Computed values

Compound  Space group  Method  Remark  Result
monoclinic InSbSeTe2  C2/m, no. 12  r2SCAN+D3(BJ)  -  average distance between Se and its 6 nearest neighbours 3.000 angstrom
tetragonal AuPt2Sn intermetallic  P4/mmm, no. 123  r²SCAN  -  lowest optical-branch frequency at the BZ center (negative for an imaginary mode) 50.46 cm-1
orthorhombic Na4Au2PSb  Amm2, no. 38  PBEsol+D3(BJ)-ATM+SOC  -  mean atomic volume 21.7 Å³ per atom
rhombohedral tin zinc selenide (SnZnSe2)  R3m, no. 160  rVV10  -  compression modulus 28 GPa
hexagonal cesium zinc antimonide (CsZnSb)  P-6m2, no. 187  r²SCAN  -  ΔEf -0.51 eV per atom
rhombohedral cadmium gold silicide (Cd2Au3Si)  R-3m, no. 166  HSE  -  mean atomic volume 18.4 Å³ per atom
tetragonal Al2SiTe  I-42d, no. 122  GGA-PBEsol  -  mh* (harmonic average over directions) 0.244 m₀; Voigt–Reuss–Hill shear modulus 29.11 GPa; modulus of elasticity (Hill average) 74.56 GPa; elastic constant C11 82.57 GPa; elastic constant C12 43.62 GPa
rhombohedral magnesium indium oxide (Mg2In2O5)  R3m, no. 160  SCAN+rVV10  doubtful: it includes the strain energy of another functional's geometry  ΔEf -2.31 eV per atom